First-principles data

At the rev-vdW-DF2 level, ordered W₀.₅Mo₀.₅O₃ (space group Pmc2₁) shows a mean atomic volume of 12.7 Å³ per atom.

At the vdW-DF-cx level, Pb₃GeO₄ (space group Cm) (at 3 GPa) shows a mean atomic volume of 16.6 Å³ per atom.